Hf3C2O (space group Immm, no. 71) / r2SCAN meta-GGA / signed spin polarisation of the current (majority +, minority −) 0.00 % / lowest plasma frequency ωp along any direction 4.69 eV / maximum plasma frequency over all directions 7.13 eV / resistivity–MFP product 11.4 10⁻¹⁶ Ω m² / product of bulk resistivity and mean free path along the most favourable axis 9.0 10⁻¹⁶ Ω m² / product of bulk resistivity and mean free path along the least favourable axis 17.7 10⁻¹⁶ Ω m²
Ca3Bi2O7 (space group Cmc21) / r2SCAN meta-GGA / signed spin polarisation of the current (majority +, minority −) 0.00 % / lowest plasma frequency ωp along any direction 0.11 eV / maximum plasma frequency over all directions 2.94 eV / resistivity–MFP product 41.2 10⁻¹⁶ Ω m² / product of bulk resistivity and mean free path along the most favourable axis 20.8 10⁻¹⁶ Ω m² / vF (rms) 3.37 10⁵ m/s
shandite-type Pb2Pd3S2 / r2SCAN+rVV10 / signed spin polarisation of the current (majority +, minority −) 0.00 % / vF (rms) 3.04 10⁵ m/s / lowest plasma frequency ωp along any direction 1.73 eV / resistivity–MFP product 55.6 10⁻¹⁶ Ω m² / product of bulk resistivity and mean free path along the most favourable axis 49.6 10⁻¹⁶ Ω m² / product of bulk resistivity and mean free path along the least favourable axis 59.2 10⁻¹⁶ Ω m²
YZr3N4 (yttrium zirconium nitride) (space group Cmmm, no. 65) / r2SCAN meta-GGA / signed spin polarisation of the current (majority +, minority −) 0.00 % / lowest plasma frequency ωp along any direction 6.60 eV / maximum plasma frequency over all directions 6.82 eV / resistivity–MFP product 10.0 10⁻¹⁶ Ω m² / product of bulk resistivity and mean free path along the most favourable axis 9.6 10⁻¹⁶ Ω m² / product of bulk resistivity and mean free path along the least favourable axis 10.3 10⁻¹⁶ Ω m²